Formula  Space group  Theory  Percentage change in lattice constant a for a volume change of 1%  Percent change in lattice parameter b per 1% change in volume  Linear strain along c (%) per 1% increase in volume
Mn3Ga2O8  C2/m  r²SCAN+U  0.38  0.15  0.46